DFT results

crystal  space group  method  calculated widest gap near the Fermi level [eV]  calculated gap between filled and empty levels [eV]
La3ScO6  Amm2  DSH  6.291  6.291